transition-state theory on rev-vdW-DF2//r2SCAN+rVV10 run on bare W(110), reaction [C5H7O2]* + Hf(MeCp)2Me(OMe) → Me* + [C5H7O2]Hf(MeCp)2(OMe)* (Hf(MeCp)2Me(OMe) = methoxo(methyl)bis(methylcyclopentadienyl)hafnium) at a full inhibitor layer of acetylacetone (enol) (bound by Hacac → C5H7O2* + ½ H2; 2.7 per nm²), 1.48 nm² cell, gas at 10 Pa (remark: not checked against measurements; an unconfirmed saddle; with estimated vibrations) finished: common logarithm of the net per-site reaction rate in s⁻¹ at 150 °C, competition from other reactions ignored = -30.4, common logarithm of the net per-site reaction rate in s⁻¹ at 250 °C, competition from other reactions ignored = -25.6, common logarithm of the net per-site reaction rate in s⁻¹ at 350 °C, competition from other reactions ignored = -22.3
HSE06 on r2SCAN geometries run on amorphous In-Ga-Zn oxide (In:Ga:Zn = 2:1:1), O atom (bonded to 1 In, 1 Ga and 1 Zn; 3.30 Å from the defect) at an O vacancy (charge +2; the missing O was bonded to 1 In, 1 Ga and 2 Zn; nearest metals Zn at 1.9 Å, In at 2.4 Å, Zn at 2.8 Å, Ga at 2.8 Å and Ga at 3.6 Å) (remark: such values missed their lab check; a learned potential made the glass; includes a lasting rearrangement of the glass) finished: ¹⁷O quadrupolar coupling constant C_Q = 5.89 MHz